## PbBrF(001)/PbTe(100) stack
r2SCAN+rVV10 with HSE06 band edges results
valence offset (film less substrate): -3.13 eV
conduction offset (film less substrate): -0.251 eV

## BaS(100)/CdTe(100) stack
r2SCAN+rVV10 with HSE06 band edges results
valence offset (film less substrate): -1.33 eV
conduction offset (film less substrate): 0.448 eV

## YAlO3(100)/ScAlO3(001) stack
r2SCAN+rVV10 with HSE06 band edges results
valence offset (film less substrate): -0.482 eV
conduction offset (film less substrate): 0.338 eV

## LiO(0001)/ilmenite-type CaSnO3(0001) stack
r2SCAN+rVV10 with HSE06 band edges results
valence offset (film less substrate): 1.14 eV
conduction offset (film less substrate): 0.699 eV

## MgAl2C2(10-11)/Ca4As2O(001) stack
r2SCAN+rVV10 with HSE06 band edges results
valence offset (film less substrate): 0.514 eV
conduction offset (film less substrate): 1.18 eV

## KF(100)/CsO(010) stack, fit 4
r2SCAN+rVV10 with HSE06 band edges results
valence offset (film less substrate): -4.64 eV
conduction offset (film less substrate): 0.529 eV

## SnS2(0001)/Cs2SnCl6(111) stack
r2SCAN+rVV10 with HSE06 band edges results
valence offset (film less substrate): 0.592 eV
conduction offset (film less substrate): -1.04 eV

## BeO(10-10)/AlN(10-10) stack
r2SCAN+rVV10 with HSE06 band edges results
valence offset (film less substrate): -1.86 eV
conduction offset (film less substrate): 2.09 eV

## AlN(11-20)/ZnGa2S4(100) stack
r2SCAN+rVV10 with HSE06 band edges results
valence offset (film less substrate): 1.36 eV
conduction offset (film less substrate): 3.43 eV

## V2O5(001)/ScCl3(0001) stack
r2SCAN+rVV10 with HSE06 band edges results
valence offset (film less substrate): -0.876 eV
conduction offset (film less substrate): -3.19 eV

## TiO2(101) (I4_1/amd)/BaNb2O6(010) stack
r2SCAN+rVV10 with HSE06 band edges results
valence offset (film less substrate): 0.274 eV
conduction offset (film less substrate): -0.476 eV

## LiBr(110)/Si3Ge(112) [diamond structure (110)] stack, fit 2
r2SCAN+rVV10 with HSE06 band edges results
valence offset (film less substrate): -3.35 eV
conduction offset (film less substrate): 1.96 eV

## KMgF3(100)/Bi2TeO5(100) stack
r2SCAN+rVV10 with HSE06 band edges results
valence offset (film less substrate): -2.69 eV
conduction offset (film less substrate): 4.02 eV

## CdBr2(0001) [4H polytype]/trigonal La2O3(0001) stack
r2SCAN+rVV10 with HSE06 band edges results
valence offset (film less substrate): -1.79 eV
conduction offset (film less substrate): -3.18 eV

## MgAl2O4(110)/Ga2AsP(100) [zincblende (110)] stack
r2SCAN+rVV10 with HSE06 band edges results
valence offset (film less substrate): -3.87 eV
conduction offset (film less substrate): 1.64 eV

## F-43m GaSb(110) on Fm-3m BaS(100)
r2SCAN+rVV10 with HSE06 band edges results
valence offset (film less substrate): 1.81 eV
conduction offset (film less substrate): -0.646 eV

## Fm-3m PbS(100) on Pm-3m SrZrO3(100), fit 3
r2SCAN+rVV10 with HSE06 band edges results
valence offset (film less substrate): 2.30 eV
conduction offset (film less substrate): -2.10 eV

## KZnF3(110)/TaBO4(100) stack
r2SCAN+rVV10 with HSE06 band edges results
valence offset (film less substrate): -0.602 eV
conduction offset (film less substrate): 0.483 eV

## Ba3In2O6(001)/Ca4Al6O13(100) stack
r2SCAN+rVV10 with HSE06 band edges results
valence offset (film less substrate): 1.54 eV
conduction offset (film less substrate): -1.95 eV

## ZnO(11-20)/CaGeN2(001) stack
r2SCAN+rVV10 with HSE06 band edges results
valence offset (film less substrate): -0.169 eV
conduction offset (film less substrate): -1.66 eV

## Fm-3m Cs2PbCl6(100) on Fm-3m Cs2SnCl6(100), fit 3
r2SCAN+rVV10 with HSE06 band edges results
valence offset (film less substrate): -0.0972 eV
conduction offset (film less substrate): -1.59 eV

## SrF2(111)/BAs(111)B stack, fit 2
r2SCAN+rVV10 with HSE06 band edges results
valence offset (film less substrate): -4.24 eV
conduction offset (film less substrate): 3.08 eV

## MgGeO3(010)/Bi2Al4O9(100) stack
r2SCAN+rVV10 with HSE06 band edges results
valence offset (film less substrate): -2.29 eV
conduction offset (film less substrate): -1.57 eV

## InP(111)B/InSe(0001) (P6_3/mmc) stack
r2SCAN+rVV10 with HSE06 band edges results
valence offset (film less substrate): 1.10 eV
conduction offset (film less substrate): 1.36 eV